DFT results

With DFT-r2SCAN, we obtain for a neutral Zr vacancy in Zr2Co2Au (space group P4/mbm) (30-atom cell) a spin polarisation near the Fermi level of -8.48 % and a largest spin moment on one atom of 1.331 μB. With MACE-MPA-0 (machine-learned potential), we obtain for Fe₂SiGe (space group #123) an elastic Debye temperature of 557.9 K. With DFT (LDA), we obtain for neutral V_{Ge} in ScZn₂Ge (space group #123) (32-atom supercell, referenced to the pure elements) (remark: doubtful: it includes the strain energy of another functional's geometry) a defect formation energy of 2.10 eV. With MS0, we obtain for the (100) face of Cr₂As (space group #129) (10.5-Å-thick slab) (remark: doubtful) a net moment of 0.66 μB per atom. Calculations on the (101) face of SrRuGa (space group #129) (11.3-Å-thick slab) with DFT-PBEsol yield a density of states within about 0.2 eV of the Fermi level of 0.604 states/eV per atom. With vdW-DF2, we obtain for neutral Cu_{P} (site 1 of 3) in Sr₂AgCu₃P₄ (space group #115) (30-atom supercell, referenced to the pure elements) (remark: doubtful: it includes the strain energy of another functional's geometry) a defect formation energy of -0.29 eV. Calculations on Pd₃Cu₄ (space group #148) with DFT-r2SCAN (remark: doubtful) yield a density of states within about 0.4 eV of the Fermi level of 0.460 states/eV per atom. With DFT-HSE06, we obtain for AlGaGe₂O₇ (space group #9) (remark: doubtful: it includes the strain energy of another functional's geometry) an energy of mixing from Al2Ge2O7 and Ga2Ge2O7 in the C2/c structure of 0.922 meV/atom. With DFT-HSE06, we obtain for ZrNiSi (space group #44) a density of states within about 0.4 eV of the Fermi level of 0.438 states/eV per atom. With DFT-HSE06, we obtain for a (100) slab of TiPdNiAu (thickness: approx. 8 Å) a work function of 4.36 eV. Calculations on Ge₄P₇N (space group #146) with PBEsol+D3(BJ) (remark: doubtful: it includes the strain energy of another functional's geometry) yield an energy of mixing from GeN2 and GeP2 in the Pa-3 structure of 85.95 meV/atom. With MACE-MPA-0 (machine-learned potential), we obtain for Lu₂Cu₂O₅ (space group #12) a shear modulus (Hill average) of 52.24 GPa, a Young's modulus (Hill average) of 140.0 GPa, a highest zone-centre vibration of the computed cell of 587.4 cm⁻¹, a Poisson's ratio (Hill average) of 0.340, a longitudinal speed of sound in a polycrystal of 4.984 km/s and a transverse speed of sound in a polycrystal of 2.453 km/s. With DFT-r2SCAN, we obtain for neutral Liᵢ in MgMnO₂ (space group #12) (32-atom supercell, referenced to the pure elements) a defect formation energy of 3.54 eV. With HISS, we obtain for the (010) surface of Zr2TiN2 (space group C2/m) (9.2 Å film) a density of states within about 0.2 eV of the Fermi level of 0.289 states/eV per atom. With BEEF-vdW, we obtain for the (100) face of Hf₃CoGa₃ (space group #12) (9.3-Å-thick slab) a work function of 4.03 eV. With DFT-PBEsol, we obtain for BaSrCu2O3 (space group P-1) an energy of mixing from Ba2Cu2O3 and Sr2Cu2O3 in the C2/m structure of 9.479 meV/atom.